Simulation summary

* IrRu₂HfO₈ (P2/m, No. 10): PBEsol lattice constant a 4.565 Å, lattice constant b 3.149 Å, lattice constant c 9.108 Å, density 8.889 g/cm³, mean distance to the nearest neighbour 1.968 Å, β of the conventional cell 90.00 °